DFT results

According to r²SCAN+U and HSE06, CaInVF₆ in P312 has a piezoelectric stress coefficient e33 maximized over crystal orientation of 0.50 C m⁻², a longitudinal piezoelectric d constant maximised over direction of 30.9 pC/N, a max. shear d coefficient of 64.1 pC/N, an abs(dh) of 0.0 pC/N, a piezoelectric voltage constant g33 maximized over crystal orientation of 257 mV m/N and a maximum k_t² of 4.1 %.
At the r2SCAN level, Sr3WN4 in Pmn21 shows a piezoelectric stress coefficient e33 maximized over crystal orientation of 1.26 C m⁻², a longitudinal piezoelectric d constant maximised over direction of 42.7 pC/N, a max. shear d coefficient of 48.2 pC/N, an abs(dh) of 9.9 pC/N, a piezoelectric voltage constant g33 maximized over crystal orientation of 244 mV m/N and a maximum k_t² of 16.3 %.
At the r²SCAN and HSE06 level, K₂Cu(CO₃)₂ in Fdd2 shows a piezoelectric stress coefficient e33 maximized over crystal orientation of 0.10 C m⁻², a longitudinal piezoelectric d constant maximised over direction of 9.1 pC/N, a max. shear d coefficient of 15.6 pC/N, an abs(dh) of 3.7 pC/N, a piezoelectric voltage constant g33 maximized over crystal orientation of 191 mV m/N and a maximum k_t² of 0.6 %.